Calculated properties

Calculations on the (110) surface of Sr2Cd6In (space group Cmcm) with r²SCAN yield a surface energy of 0.66 J/m².
With r²SCAN, we obtain for MgCd2S3 (space group Cmc21) a density of 3.91 g/cm³, an energy above competing phases of 8 meV/atom and a cohesive energy of 3.21 eV/atom.